## mercury(II) chromate (P2_1/c)
r²SCAN+U results
magnetic moment: 0.00 μB/atom

## Ni3In2Se (R-3m)
DFT-r2SCAN results
magnetic moment: 0.00 μB/atom

## magnesium gallium sulfide (R-3m)
HSE06+D3 results
magnetic moment: 0.00 μB/atom

## MnNi12Si12 (Pmmm)
DFT-r2SCAN results
magnetic moment: 0.00 μB/atom

## Ge2O3 (R-3)
DFT-r2SCAN results
magnetic moment: 0.00 μB/atom

## AlGeSi8Ti5 (I4_1/a)
DFT-r2SCAN results
magnetic moment: 0.00 μB/atom

## Ge5KY4 (Pmma)
DFT-r2SCAN results
magnetic moment: 0.02 μB/atom

## Nb2Ni5P3S2Si3 (P3m1)
DFT-r2SCAN results
magnetic moment: 0.00 μB/atom

## Rb2CuTaTe2Se2 (Fdd2)
r²SCAN+rVV10 results
magnetic moment: 0.00 μB/atom

## CuO3V (Pnma)
DFT-r2SCAN results
magnetic moment: 0.00 μB/atom

## Ba2La8Al2O2N3 (P4/mmm)
DFT-r2SCAN results
magnetic moment: 0.00 μB/atom

## AsPt2 (I4/mmm)
DFT-r2SCAN results
magnetic moment: 0.00 μB/atom